Computed values

An In atom (neighbours O at 2.08, 2.12, 2.13, 2.15, 2.22 and 2.25 Å; nearest metal Ga at 2.93 Å; 6.33 Å from the defect) at an O vacancy holding one H (charge 0; as H on metal; the missing O was bonded to 1 In and 2 Ga; nearest metals Ga at 1.8 Å, Ga at 2.2 Å, In at 2.4 Å, In at 3.2 Å and In at 3.7 Å) in amorphous InGaZnO4 (cooled at 3 K/ps) was studied in HSE06 on r²SCAN geometries (remark: a learned potential made the glass; it may ionize in a larger cell; this form is never the stable one in HSE06), where its net s spin on the atom (in its PAW sphere) equals 0.005 electrons, its net p spin on the atom (in its PAW sphere) equals 0.001 electrons and its net d spin on the atom (in its PAW sphere) equals 0.000 electrons.